CoCl2(10-14) with one added CoCl2 unit, reaction Co* + 2 Cl* + pyridine(g) → CoCl2(py)(g) (py = pyridine) at the added Co atom (originally bonded to 4 Cl), 1.49 nm² cell; RPBE//r²SCAN+rVV10 (remark: not checked against measurements; its electronic state is in doubt); overall reaction energy per removed atom -0.64 eV
F-terminated α-Al2O3(0001) (10.2 F/nm²), reaction Al* + 3 F* + Hacac(g) → Al vacancy + AlF2(acac)(g) + HF(g) at a top Al atom (originally bonded to 3 F and 3 O), in a rebuilt form of the surface, 1.37 nm² cell; rev-vdW-DF2//r²SCAN+rVV10 (remark: r2SCAN+rVV10 missed its lab check on which materials etch; the starting site has a lower form; the surface has many rebuilt forms, and lower ones may exist); overall reaction energy per removed atom 2.99 eV
ZrF4 (β polymorph), (100) surface, reaction Zr* + 4 F* + 4 H2(g) → Zr vacancy + ZrH4(g) + 4 HF(g) at a top Zr atom (originally bonded to 6 F), 1.54 nm² cell; rev-vdW-DF2//r²SCAN+rVV10 (remark: r2SCAN+rVV10 missed its lab check on which materials etch); overall reaction energy per removed atom 12.12 eV
ScF3(100) at its sixfold site, reaction Sc* + 3 F* + 2 Hacac(g) → Sc vacancy + ScF(acac)2(g) + 2 HF(g) at a top Sc atom (originally bonded to 6 F), 1.62 nm² cell; rev-vdW-DF2//r²SCAN+rVV10 (remark: r2SCAN+rVV10 missed its lab check on which materials etch; includes a rearrangement of the surface; the vacancy's form may be peculiar to r2SCAN+rVV10); overall reaction energy per removed atom 3.35 eV
crystalline AlF3 (R-3c), etch reaction AlF3(s) + 3 Hhfac(g) → Al(hfac)3(g) + 3 HF(g); HSE06-D3(BJ)//r²SCAN+rVV10 (remark: only r2SCAN+rVV10 has a lab check's verdict); overall reaction energy per removed atom 1.67 eV
crystalline HfF4 (C2/c), etch reaction HfF4(s) + PMe3(g) → HfF4(PMe3)(g); ωB97M-V//r²SCAN+rVV10 (remark: only r2SCAN+rVV10 has a lab check's verdict); overall reaction energy per removed atom 1.84 eV
bulk ZnO (P63mc), etch reaction ZnO(s) + 2 CH3OH(g) → Zn(OCH3)2(g) + H2O(g); RPBE//r²SCAN+rVV10 (remark: only r2SCAN+rVV10 has a lab check's verdict); overall reaction energy per removed atom 1.20 eV
ZrF4 (β polymorph), (100) surface, reaction Zr* + 4 F* + 2 THF(g) → Zr vacancy + ZrF4(THF)2(g) at a top Zr atom (originally bonded to 6 F), 1.54 nm² cell; HSE06-D3(BJ)//r²SCAN+rVV10 (remark: not checked against measurements); overall reaction energy per removed atom 1.39 eV
crystalline MgCl2 (R-3m), etch reaction MgCl2(s) + TMEDA(g) → MgCl2(TMEDA)(g) (TMEDA = tetramethylethylenediamine); RPBE//r²SCAN+rVV10 (remark: only r2SCAN+rVV10 has a lab check's verdict); overall reaction energy per removed atom -0.14 eV
YF3(010) surface, reaction Y* + 3 F* + 2 NH3(g) → Y vacancy + YF3(NH3)2(g) at a top Y atom (originally bonded to 8 F), 1.66 nm² cell; ωB97M-V//r²SCAN+rVV10 (remark: not checked against measurements); overall reaction energy per removed atom 4.26 eV
fluorinated β-Ga2O3(010), with 11.6 F per nm², reaction Ga* + 3 F* + 2 CH4(g) → Ga vacancy + GaF(CH3)2(g) + 2 HF(g) at a top Ga atom (originally bonded to 3 F and 2 O), 1.37 nm² cell; HSE06-D3(BJ)//r²SCAN+rVV10 (remark: r2SCAN+rVV10 missed its lab check on which materials etch; the surface is metastable, as it has a lower form); overall reaction energy per removed atom 5.77 eV
CdF2(111) surface, reaction Cd* + 2 F* + 2 Hhfac(g) → Cd vacancy + Cd(hfac)2(g) + 2 HF(g) at a top Cd atom (originally bonded to 7 F), 1.50 nm² cell; ωB97M-V//r²SCAN+rVV10 (remark: r2SCAN+rVV10 missed its lab check on which materials etch); overall reaction energy per removed atom 3.48 eV
fluorinated (-111)-oriented slab of monoclinic ZrO2 with 18.0 × 10¹⁴ fluorine atoms per cm², reaction Zr* + 4 F* + 3 SiBr4(g) → Zr vacancy + ZrFBr3(g) + 3 SiFBr3(g) at a top Zr atom (originally bonded to already come out onto the surface, 6.4 Å from its site, and has 6 F), in a rebuilt form of the surface, 1.33 nm² cell; HSE06-D3(BJ)//r²SCAN+rVV10 (remark: r2SCAN+rVV10 missed its lab check on which materials etch; the surface has many rebuilt forms, and lower ones may exist; the surface is metastable, as it has a lower form); overall reaction energy per removed atom 1.58 eV
crystalline NiCl2 (R-3m), etch reaction NiCl2(s) + Hacac(g) → NiCl(acac)(g) + HCl(g); r²SCAN+rVV10; overall reaction energy per removed atom 2.29 eV
GaF3(01-12) with a single GaF3 unit added, reaction Ga* + 3 F* + 2 Hacac(g) → GaF(acac)2(g) + 2 HF(g) at the added Ga atom (originally bonded to 6 F), 2.01 nm² cell; ωB97M-V//r²SCAN+rVV10 (remark: r2SCAN+rVV10 missed its lab check on which materials etch); overall reaction energy per removed atom 1.62 eV
chlorinated monoclinic HfO2(-111), with 9.2 Cl per nm², reaction Hf* + 4 Cl* + 2 Hacac(g) → Hf vacancy + HfCl2(acac)2(g) + 2 HCl(g) at a top Hf atom (originally bonded to 4 O and 3 Cl), 1.31 nm² cell; RPBE//r²SCAN+rVV10 (remark: r2SCAN+rVV10 missed its lab check on which materials etch; includes the strain of a crowded layer; may include a rearrangement of the surface); overall reaction energy per removed atom -2.67 eV
LiF(100) surface, reaction Li* + F* + CH3OH(g) → Li vacancy + Li(OCH3)(g) + HF(g) at a top Li atom (originally bonded to 5 F), 1.18 nm² cell; r²SCAN+rVV10 (remark: this method missed its lab check on which materials etch); overall reaction energy per removed atom 4.90 eV